Formula; Symmetry; Method; Mean atomic volume [Å3/atom]
hexagonal ZnHf5Sb3; P6_3/mcm; r²SCAN; 20.2